Simulation summary

PdPtGeSi (Pm, #6) by GGA-PBEsol => average of the 10 shortest interatomic distances from the Pt site 2.700 angstrom
CoPtGeSi (Pm) by GGA-PBE => average of the 10 shortest interatomic distances from the Pt site 2.641 angstrom
Pt2Ni2SiGe3 (Pm) by r²SCAN => average of the 10 shortest interatomic distances from the Pt site 2.673 angstrom
ordered PtGe0.375Si0.625 (Cm, #8) by GGA-PBEsol => average of the 10 shortest interatomic distances from the Pt site 2.694 angstrom
PtPd2NiSi4 (Pm) by GGA-PBEsol => average of the 10 shortest interatomic distances from the Pt site 2.616 angstrom
PdPtSi2 (P21/m) by GGA-PBE => average of the 10 shortest interatomic distances from the Pt site 2.688 angstrom
IrPt7Ge2Si6 (Pm, #6) by GGA-PBE => average of the 10 shortest interatomic distances from the Pt site 2.711 angstrom
MoGePt (I4mm, #107) by GGA-PBEsol (remark: doubtful: the cells may differ in a second way, such as a distortion that only some of them made, so their differences needn't come from the stated change) => average of the 10 shortest interatomic distances from the Pt site 2.770 angstrom